Simulation summary

compound; space group; case; functional; result
cubic Ag2AlLi; Fm-3m, cubic; -; DFT (PBEsol); bulk resistivity at room temperature 4.7 μΩ cm
hexagonal S2Ti; P6_3mc, hexagonal; (0001)-plane biaxial strain: +1.6%; DFT-LDA; min. optical phonon freq. at Γ (imag. as negative) 27.96 1/cm
hexagonal GeTa; P-6m2, hexagonal; -; DFT-LDA; "DOS within ~0.2 eV of E_F 0.422 states/eV per atom; avg. Fermi velocity v_F 6.432 10⁵ m/s; direction-averaged Drude plasma frequency 5.869 eV; intraband plasma energy for polarisation parallel to the basal plane 5.860 eV; intraband plasma energy for polarisation parallel to the c axis 5.887 eV; ⟨ρλ⟩ (orientational average) 11.24 10⁻¹⁶ Ω m²"
trigonal S2Se4Sn3; P-3m1, trigonal; -; optB88-vdW; average volume per atom 25.7 A^3/atom